Calculated properties

compound, space group, system, theory, remark, result
Mg2PdZn, P4/mmm, uniaxially strained by +1% along [001], PBEsol, -, cell volume per atom 16.4 Å3/atom
W2MoGeSi5, Cm, under biaxial strain of +1.5% in the (001) plane, PBE, -, a 12.33 Å; b-axis lattice constant 4.660 Å; c 4.564 Å; mass per unit volume 8.726 g/cm3; average nearest-neighbor distance ⟨dNN⟩ 2.618 Å; shortest Si–neighbor distance in the first coordination shell 2.595 Å
BPO4, I222, -, PBE+D3(BJ), -, formation energy per atom -2.03 eV per atom
MgPbO2, -, "2D slab, +1% in-plane biaxial strain", PET-OMat-S (machine-learned potential), -, E_strain 2.331 meV per atom; mean normal membrane stress (tension positive) 2.710 N/m
SnSi5C6, P3m1, -, GLLB-SC, -, calculated band-gap energy 1.69 eV
TiTaAl6, Cmmm, +3% biaxial strain in the (010) plane, r²SCAN, -, longest Ti–neighbour distance in the first coordination sphere 2.886 Å; perpendicular strain ε⊥ along the (010) normal -1.266 %
WSSe, -, 2D slab, PBEsol, doubtful, work function 4.83 eV
HfZrN2Br2, -, "sheet, +6% uniaxial strain in its plane, at right angles to a shortest lattice vector", r²SCAN, doubtful, valence band maximum below the vacuum level 6.60 eV
Sc3GaN4, P4/mmm, -, PBE, -, calculated band-gap energy 0.22 eV
KInBr2, P-3m1, -, PBEsol, -, me* 0.37 m_e
Mg3ZnO4, P4/mmm, -, revPBE, -, calculated band-gap energy 2.55 eV
Cs2VMo3O12, C2, -, r²SCAN, -, "calculated band gap on the k-point mesh, which may exceed the true gap (0 if below 0.1 eV) 0.47 eV"